Calculated properties

Compound & Space group & Functional & E_mix (ref. CdP2 and ZnP2, both I4122) [meV per atom] \\
\hline
CdP4Zn & #22 & DFT (PBEsol) & -1.803 \\